Computed values

a mean-field microkinetic model on RPBE//rev-vdW-DF2 (worse than guessing on published processes) gives thermal (plasma-free) ALD of Ni on Ni(111), Ni(CO)4 + (CH3)2NNH2 chemistry (doses: 10 Pa for 2 s then 100 Pa for 10 s, with 5 s purges) (remark: this model missed its lab check; the model has no sink for the precursor's carbon, so any that stays limits growth; unlimited, CVD-like growth from an endless supply of gas, with solid C favoured) a net Ni gain per ALD cycle at a substrate temperature of 100 °C of 740 atoms/nm², a net Ni gain per ALD cycle at a substrate temperature of 200 °C of 80000 atoms/nm², a net Ni gain per ALD cycle at a substrate temperature of 300 °C of 170000 atoms/nm² and a net Ni gain per ALD cycle at a substrate temperature of 400 °C of 160000 atoms/nm².